First-principles data

1. interstitial hydrogen near the interface between amorphous Al2O3 and the underlying amorphous InGa3Zn2O8, host a-Al2O3, depth from interface 1: 0.6 Å, bonded neighbors: 1 O at q = +1, 2 O at q = -1: hybrid DFT (HSE06) (remark: one site in one model; the H stays a proton, with its electrons on the stack's own atoms; this method missed its lab check) effective electron correlation energy, U_eff, of the defect in charge state 0 -3.20 eV
2. aqueous [AlF(H2O)4-F]⁺, starting structure, before any attack on the bond at the dash: ωB97M-V/SMD//B3LYP-D4 Al–F(leaving group) Wiberg bond index 0.48, IAO atomic charge at the Al centre 1.57 e, leaving-fluorine IAO charge -0.70 e, HOMO level -12.397 eV, lowest unoccupied MO energy (orbital may be spatially diffuse) 0.394 eV
3. ordered Hf0.5Zr0.5O2 (Cmmm), H_i defect: DFT (r2SCAN) (remark: this charge state isn't settled) Q_Bader(H), q = -2 -0.56 e, Q_Bader(H), q = -3 -0.60 e
4. a single N adatom on monolayer MoS2: transition-state theory on rev-vdW-DF2 with r2SCAN+rVV10's prefactor (remark: the same calculation in r2SCAN+rVV10 missed its lab check on barriers; the adatom is metastable, as it's lower once it enters or rearranges the surface) hop frequency per pathway in the easiest direction at 25 °C 0.00017 s⁻¹, hop frequency per pathway in the easiest direction at 100 °C 0.32 s⁻¹, hop frequency per pathway in the easiest direction at 250 °C 1800 s⁻¹, hop frequency per pathway in the easiest direction at 400 °C 220000 s⁻¹